{"formula": "MgCaF4", "sg": "No. 109", "xc": "PBEsol+D3(BJ)", "computed band gap [eV]": 6.7}
{"formula": "(001) β-nickel hydride surface", "case": "7.3 Å slab", "xc": "DFT-PBE", "remark": "doubtful: it includes the strain energy of another functional's geometry", "surface energy [J/m²]": 1.3}
{"formula": "aluminum niobate (AlNbO4)", "sg": "No. 36", "xc": "DFT-PBE", "density [g/cm³]": 4.135, "mean distance to the nearest neighbour [Å]": 1.841, "lattice constant a [Å]": 3.588, "lattice constant b [Å]": 16.26, "lattice constant c [Å]": 5.063, "mean distance from Nb to its 5 nearest neighbours [Å]": 1.964}
{"formula": "Zr2La4SiO12", "sg": "No. 148", "xc": "DFT-r2SCAN", "volume [Å³ per atom]": 13}
{"formula": "Ga2AlAs3", "sg": "P1", "case": "neutral Ga vacancy (site 2 of 4), 24-atom cell, from the pure elements", "xc": "DFT-PBEsol", "remark": "doubtful", "defect formation energy [eV]": 3.3}
{"formula": "RhWO2S2", "sg": "Cmmm", "case": "(010) surface, 8.0 Å film", "xc": "PET-MAD-S 1.6 (machine-learned potential)", "surface energy [J/m²]": 1.0}
{"formula": "(11-20) w-boron nitride surface", "case": "10.2 Å slab", "xc": "SCAN", "ionization potential [eV]": 7.0}
{"formula": "(11-20) AlIn2AsSb2 surface", "sg": "No. 156", "case": "8.8 Å slab", "xc": "PET-MAD-S 1.6 (machine-learned potential)", "surface energy [J/m²]": 0.4}
{"formula": "Ni2Cu5", "sg": "C2/m", "xc": "DFT-r2SCAN", "density of states within about 0.2 eV of the Fermi level [states/eV per atom]": 0.491}
{"formula": "(0001) SiSn surface", "sg": "No. 166", "case": "hydrogen-terminated film, 13.7 Å thick", "xc": "HSE06@PBE", "computed smallest direct gap [eV]": 1.191}
{"formula": "ZrHfSr2O6", "sg": "No. 14", "xc": "MACE-MPA-0 (machine-learned potential)", "shear modulus (Hill average) [GPa]": 86.17, "Young's modulus (Hill average) [GPa]": 217.5, "Poisson's ratio (Hill average)": 0.262, "longitudinal speed of sound in a polycrystal [km/s]": 6.482, "transverse speed of sound in a polycrystal [km/s]": 3.681, "elastic Debye temperature [K]": 504.1}
{"formula": "GeSn2SiO8", "sg": "No. 10", "xc": "SevenNet-l3i5+D3(BJ) (machine-learned potential)", "bulk modulus [GPa]": 216}
{"formula": "Ag3Zn", "sg": "No. 194", "case": "substitutional copper on the zinc site, 16.7% Cu substitution", "xc": "LDA (VWN)", "remark": "doubtful", "density of states within about 0.4 eV of the Fermi level [states/eV per atom]": 0.267}
{"formula": "VZrSe4", "sg": "No. 7", "case": "neutral selenium vacancy (site 4 of 4), 24-atom supercell, elemental reference states", "xc": "DFT-PBEsol", "defect formation energy [eV]": 1.2}
{"formula": "rhombohedral aluminum carbide", "case": "neutral aluminum self-interstitial, biaxially strained by +1.5% in the (0001) plane, cell of 49 atoms", "xc": "DFT-PBEsol", "largest shift of a host atom [Å]": 0.234}
{"formula": "YSc2F9", "sg": "P-3m1", "xc": "r2SCAN0", "computed band gap [eV]": 10.3}
{"formula": "GeSi3C3Sn", "sg": "No. 156", "case": "neutral silicon-on-tin antisite defect, 32-atom supercell, elemental reference states", "xc": "DFT-PBEsol", "defect formation energy [eV]": -1.9}
{"formula": "monoclinic NaOH", "sg": "P21/m", "case": "(110) surface, 9.4 Å film", "xc": "MS2", "computed smallest direct gap [eV]": 3.248}
{"formula": "orthorhombic barium titanate", "case": "neutral oxygen vacancy (next to 1 Ti), 30-atom supercell, elemental reference states", "xc": "revPBE", "remark": "doubtful: it includes the strain energy of another functional's geometry", "defect formation energy [eV]": 5.3}
{"formula": "monoclinic HfO2", "sg": "P21/c", "case": "(010) surface, 10.3 Å film", "xc": "vdW-DF-cx", "electron affinity [eV]": 2.1, "experiment": "HfO2 (phase not stated): electron affinity = 2.7 eV"}
{"formula": "(110) B2 CoHf surface", "case": "13.2 Å slab", "xc": "rev-vdW-DF2", "remark": "not the ground state", "work function [eV]": 4.2}
{"formula": "HfOs2", "sg": "P63/mmc", "case": "Zr substituting for Hf, 1 in 12", "xc": "DFT-r2SCAN", "density of states within about 0.4 eV of the Fermi level [states/eV per atom]": 0.826}
{"formula": "(100) NbTiS4 surface", "sg": "No. 65", "case": "12.5 Å slab", "xc": "DFT-PBEsol", "density of states at the Fermi level [states/eV per atom]": 0.548}
{"formula": "(100) Hg5Se4Te surface", "sg": "No. 119", "case": "4.4 Å slab", "xc": "DFT-r2SCAN", "electron affinity [eV]": 4.2}
{"formula": "Si4Ge3C", "sg": "P-43m", "xc": "RPBE", "computed band gap [eV]": 0.0}
{"formula": "Ba2N", "sg": "R-3m", "case": "(10-11) surface, 16.8 Å film", "xc": "r2SCAN+D3(BJ)", "work function [eV]": 2.1}
{"formula": "FeCu2GeS4", "sg": "No. 121", "case": "substitutional gallium on the germanium site, 1/4 substitution", "xc": "DFT-r2SCAN", "density of states within about 0.4 eV of the Fermi level [states/eV per atom]": 0.192, "spin polarisation near the Fermi level [%]": -10.31, "net spin moment of the cell [μB]": 15.78, "largest spin moment on one atom [μB]": 3.336}
{"formula": "TaNbP2", "sg": "Pc", "case": "(010) surface, 9.4 Å film", "xc": "r2SCAN+SOC", "remark": "doubtful: it includes the strain energy of another functional's geometry", "surface energy [J/m²]": 2.3}
{"formula": "aluminum antimonide (AlSb)", "sg": "No. 216", "case": "(110) surface, 4.4 Å slab", "xc": "HSE06+D3(BJ)", "electron affinity [eV]": 3.6, "experiment": "electron affinity = 3.65 eV (single crystal, (110) face, photoelectric threshold minus gap)"}
{"formula": "titanium monoboride (TiB)", "sg": "No. 62", "case": "(001) surface, 6.8 Å slab", "xc": "DFT-PBEsol", "work function [eV]": 3.7}
{"formula": "TiGe3Si2N8", "sg": "Pm", "case": "S substituting for N (site 2 of 8), 1 in 24", "xc": "DFT-PBEsol", "net spin moment of the cell [μB]": 1, "largest spin moment on one atom [μB]": 0.264}
{"formula": "In3P2As", "sg": "No. 25", "case": "substitutional tin on the phosphorus site (site 3 of 3), 1/8 substitution", "xc": "DFT (LDA)", "remark": "doubtful: the moment doesn't fit the electron count, so bands are partly filled on this k-mesh", "computed gap between filled and empty levels [eV]": 0.000}